DFT results

crystal; space group; functional; result
tetragonal LaNTa8; I4mm; r²SCAN; E_f -0.1 eV/atom
MgHfO3; R3c; HSE; E_f -3.3 eV/atom
Ba2HfP2S; P-3m1; r²SCAN+rVV10; bulk elastic modulus 68 GPa
monoclinic CuMnNaSe2; P21/m; GGA-PBE; "maximum local magnetic moment 3.80 μB; μ_0M 0.00 T; energy by which FM order is favored over the best competing order -303 meV per magnetic atom"